Task: estimate the PBEsol result for intermetallic SrPd₂Ag₃ [Cmmm].
Answer: resistivity at 300 K of a square wire 8 nm wide 19.4 μΩ cm

Task: estimate the r2SCAN result for intermetallic CaCu₃Zn₂ [Amm2].
Answer: share of sunlight that a flat surface absorbs 21 %, plasmonic quality −ε1/ε2 at 800 nm 2.52, reflectance at 800 nm 87 %, transmittance of daylight through a film 10 nm thick 48 %, contrast of the reflectance between polarisations at 800 nm 13 points and ratio of the second-greatest to the greatest of the three principal plasma energies 0.74

Task: estimate the r2SCAN result for Rb₅BrF₄ [R3̄m].
Answer: Fröhlich coupling α of the electrons 4.36, binding of the electrons' large polaron 135.1 meV, Fröhlich coupling α of the holes 12.60, mean energy of the longitudinal polar phonons 29 meV, electronic permittivity behind the polarons 2.19 and static permittivity behind the polarons 6.2

In experiments on SrLaAlO4 (I4/mmm), the thermal conductivity is 6.1 W/(m K) (single crystal, Yb-doped laser crystal).
Q: What does Boltzmann equation in r2SCAN give for SLAO [I4mm] (temperature: 300)?
A: The mean lattice thermal conductivity at 300 K by the Boltzmann equation in r2SCAN is 9.19 W/(m K), the lattice thermal conductivity in r2SCAN at 300 K in the worst direction is 7.50 W/(m K), the ratio of the lattice thermal conductivity in r2SCAN at 300 K in the best direction to that in the worst is 1.3, the mean width of the phonons, as a share of their frequency, in r2SCAN at 300 K is 2.2 % and the share of the lattice thermal conductivity that is tunnelling between modes at 300 K by the Boltzmann equation in r2SCAN is 4 %.

Q: What does strained cells' levels (r2SCAN, without spin-orbit coupling) give for Th3P4-type Th₃As₄ (temperature: 600, bands: hse06, carriers: holes, doping: 19)?
A: The holes' deformation potential is 2.9 eV.

Task: estimate the r2SCAN+D4 result for CdSb2S3Br2 [C2/m].
Answer: net moment 0.00 μB per atom

Task: estimate the G0W0 with spin-orbit coupling result for Hg₂ZrF₆ (mercury zirconium fluoride) [R3].
Answer: calculated band gap 4.54 eV

Q: What does r2SCAN+U give for Li₃NiMnO₅ (lithium nickel manganese oxide) [P2/c]?
A: The density is 4.30 g/cm³ and the energy above competing phases is 12 meV/atom.

Task: estimate the r2SCAN result for Ta2WRu [Fm-3m].
Answer: width of the hyperbolic range of photon energy 0.00 eV, chroma C* 6, lightness L* 84, redness a* 0.00, yellowness b* 6 and least plasma energy over polarisations 3.85 eV

Q: What does r2SCAN give for MgZnMo₂O₈ (magnesium zinc molybdenum oxide) [C2/m]?
A: The net moment is 0.00 μB per atom.

Task: estimate the a learned potential, on a structure that the potential relaxed and DFT didn't result for LiLuMg₂Si₂ (lithium lutetium magnesium silicide) [P3̄m1].
Answer: volume by a learned potential, on a structure that it relaxed and DFT didn't 18.60 Å³ per atom, formation energy by a learned potential, on a structure that it relaxed and DFT didn't -0.383 eV per atom and energy above rivals by a learned potential, on a structure that it relaxed and DFT didn't 55 meV per atom

Task: estimate the r2SCAN result for Sc₃BCl₃ [Pm3̄m].
Answer: density 3.22 g/cm³, energy above competing phases 154 meV/atom, cohesive energy 4.74 eV/atom and states at Fermi level 0.26 per eV per atom